Calculated properties

| Compound | Space group | Case | Theory | Remark | Result |
|---|---|---|---|---|---|
| BaHfF6 | R-3m | - | r2SCAN+D3(BJ)-ATM | - | static permittivity 10.8 |
| SrCdSn2O6 | R3 | - | DFT (r2SCAN) | - | energy of formation -2.03 eV per atom |
| ordered In0.25Ga0.625Al0.125As | P3m1 | - | DFT (r2SCAN) | - | density 5.173 g/cm³; mean distance to the nearest neighbour 2.486 Å; lattice constant a 4.071 Å; lattice constant c 26.94 Å; mean distance from the As site to its 4 nearest neighbours 2.505 Å |
| Cs2LaBiTe4 | P2/m | - | DFT (r2SCAN) | - | lowest optical phonon at the zone centre (negative if imaginary) 29.24 cm⁻¹; mean electronic relative permittivity 7.146; long-wavelength refractive index (mean over directions) 2.673 |
| Pd3Al | I4/mmm | - | rev-vdW-DF2 | - | density of states within about 0.2 eV of the Fermi level 0.487 states/eV per atom; mean Fermi velocity 5.064 10⁵ m/s |
| SnPb5Si4Ge2 | Cm | - | vdW-DF2 | doubtful: it includes the strain energy of another functional's geometry | energy of mixing from Sn3Si2Ge and Pb3Si2Ge in the Imm2 structure 13.74 meV/atom |
| CsRb2ReO4 | I-4 | +2.4% biaxial strain in the (001) plane | MACE-MPA-0+D3(BJ) (machine-learned potential) | - | volume 22.4 Å³ per atom |
| Pd3InSnBi | R3 | - | hybrid DFT (HSE06) | - | lowest optical phonon at the zone centre (negative if imaginary) 46.38 cm⁻¹ |
| ordered Ba0.5Sr0.5CuP | P-3m1 | - | DFT (PBEsol) | - | elastic constant C33 102.4 GPa; elastic constant C44 42.16 GPa; Poisson's ratio (Hill average) 0.241; longitudinal speed of sound in a polycrystal 4.898 km/s; transverse speed of sound in a polycrystal 2.861 km/s; elastic Debye temperature 341.2 K |
| MgAlIn2 | I-4m2 | +3% biaxial strain in the (001) plane | MACE-MPA-0 (machine-learned potential) | - | volume 23.5 Å³ per atom |
| Sc2InGaN4 | Amm2 | -2.4% uniaxial strain along [100] | DFT (r2SCAN) | - | longest distance from N to its first shell of neighbours 2.165 Å; mean transverse strain 0.724 % |
| MgZr2Cu | P4mm | - | DFT (r2SCAN) | - | energy of formation -0.08 eV per atom |